Formula, Symmetry, Case, Method, Remark, Result, experiment
trigonal Al2C4Mo3Ti3, P3m1, -, PBE, -, E_form -0.60 eV per atom, -
orthorhombic MoSi4W(010) slab, Cmmm, 11.7 Å thick film, r2SCAN+rVV10, -, density of states within about 0.2 eV of the Fermi energy 0.283 states/eV per atom, -
antifluorite magnesium plumbide(110) slab, -, 19.6 Å thick film, PBE, -, ⟨dNN⟩ 2.971 angstrom; distance between the top and bottom atomic planes of the slab 17.64 angstrom; smallest interatomic separation 2.919 angstrom, -
orthorhombic GePd2Si, Pmma, -, PBE, -, mean atomic volume 15.3 Å^3/atom, -
trigonal CdMgTe2, P3m1, "Bi incorporated on the Mg sublattice, 1 out of 9", HSEsol, -, theoretical largest energy gap near the Fermi level 1.713 eV; theoretical E_gap (HOMO-LUMO) 0.000 eV; largest single-site spin moment (m_max) 0.033 μB, -
trigonal SeTeW, P-3m1, "2D sheet, 2 monolayers", rev-vdW-DF2, doubtful, electron affinity (EA) 4.64 eV, -
monoclinic Al3GaO6, Cm, "N incorporated on the O sublattice (site 3 of 6), 1 out of 24", PBEsol, -, substitutional energy 5.61 eV, -
monoclinic C5NNb3Ta3, C2, -, r2SCAN, -, density of states within about 0.4 eV of the Fermi energy 0.472 states/eV per atom, -
anti-PbCl2-type rubidium sulphide(010) slab, -, 5.0 Å thick film, SCAN, -, electron affinity (EA) 0.69 eV, -
WMoTe4, P-6m2, "Se substituting for Te (next to 3 W), 1 in 16", PBE, doubtful: it includes the strain energy of another functional's geometry, substitutional energy -0.65 eV, -
low quartz (silicon dioxide), -, "(0001) face, 10.9 Å thick film", PBE, -, electron affinity (EA) 4.50 eV, SiO2 (phase not stated): electron affinity 0.9 eV
orthorhombic AsLa2P3Pd4, Amm2, -, SevenNet-0 (machine-learned potential), -, highest Γ-point phonon frequency of the simulation cell 307.6 1/cm; energy relative to the composition-weighted average of LaPd2As2 and LaPd2P2 in their I4/mmm forms -6.004 meV atom⁻¹, -